Computed values

MnFeGa [Pnma], (101) surface by DFT (r2SCAN) => work function Φ 4.2 eV
Y8CN3 [R-3m] by DFT (r2SCAN) => bulk modulus K 75 GPa
I4/mcm Fe2B(001) deposited on Fd-3m MgSc2S4(100) by r²SCAN+rVV10 => shortest interfacial contact distance 2.36 Å, interface dipole -0.587 eV
Fm-3m Pt(111) on Fm-3m ScB12(111), fit 2 by r²SCAN+rVV10 => W_sep 4.96 J/m², shortest interfacial contact distance 2.07 Å, work function difference (Pt minus ScB12) 0.488 eV
junction between KTaO3 and Sr0.5Ca0.5Sn0.25Ti0.75O3 grown on K0.5Ag0.5TaO3(001) by a dielectric-dependent hybrid+SOC => VBO (KTaO3 − Sr0.5Ca0.5Sn0.25Ti0.75O3) -0.0637 eV, calculated band gap Eg of KTaO3 3.81 eV, calculated band gap Eg of Sr0.5Ca0.5Sn0.25Ti0.75O3 3.94 eV
Pm-3n Nb3Au(111) deposited on Fm-3m Au(111) by r²SCAN+rVV10 => W_sep 3.46 J/m², shortest interfacial contact distance 2.73 Å, work function difference (Nb3Au minus Au) -1.32 eV
CoNb/amorphous SiO2 by r²SCAN with HSE06 band edges (remark: a learned potential made the glass; doubtful) => hole injection barrier 5.37 eV
Fm-3m BaS(100) on top of P4_2/nmc ZrO2(001) by r²SCAN+rVV10 with HSE06 band edges => VBO (BaS − ZrO2) 2.75 eV, CBO (BaS − ZrO2) 0.121 eV
Pnma NiSi(001) deposited on R-3m CdCl2(0001) by r²SCAN+rVV10 => shortest interfacial contact distance 2.27 Å, interface dipole 0.137 eV
Ag(111) bonded to Al-ended Ta2AlC(0001) by r²SCAN+rVV10 => W_sep 2.70 J/m², work of adhesion (capped at twice the metal surface energy) 2.48 J/m², angle of contact 0 deg, equilibrium interfacial distance d0 2.22 Å
junction between Ge1−xSnx (x = 0.125) and Si0.625Ge0.28125Sn0.09375 grown on Ge0.9Sn0.1(001) by HSE06+SOC => VBO (Ge0.875Sn0.125 − Si0.625Ge0.28125Sn0.09375) 0.390 eV, calculated band gap Eg of Ge0.875Sn0.125 0.280 eV
P63/mmc Ti2AlN(0001) on P42/mnm GeO2(100), fit 3 by r²SCAN+rVV10 => shortest interfacial contact distance 1.91 Å, interface dipole -0.748 eV